DFT results

According to B3LYP-D4/C-PCM with 12 explicit outer waters, [Fe(C4H4O5)(H2O)4]⁺(aq) (octahedral, sextet, ligand bound by 1 alcohol O and 1 carboxyl O, protonated at carboxyl O; ligand, in any protonation state: L-malate) has a mean bond length from Fe to the ligand's alcohol O of 1.896 Å, a mean Fe–O_carboxyl distance of 2.033 Å, a d_avg(Fe–OH₂) of 2.089 Å, a number of hydrogen bonds accepted from the solute by outer-shell water molecules of 8 and a hydrogen-bond number N_HB (donor: outer waters, acceptor: solute) of 4.